an MFM capacitor at 0 V (ferroelectric: Pca21 Hf0.5Zr0.5O2 (111), both electrodes: Pt (111)) (6 cation planes thick, ordered alloy, fcc Pt strained to fit the film, abrupt single-domain model, polarization counted from cubic fluorite, with 1/2 O added for each outermost cation at its top interface, polarized toward the top interface, at the interface that the polarization points toward) was studied in r²SCAN+rVV10 (remark: not checked against measurements; an electrode reconstructed; the film became distorted at an interface; the film reconstructed here), where its areal density of Zr(film)–Pt(electrode) contacts equals 11.0 per nm², its shortest Zr(film)–Pt(electrode) distance equals 3.28 Å and its mean contact distance between the film's zirconium and the electrode's platinum atoms equals 3.49 Å.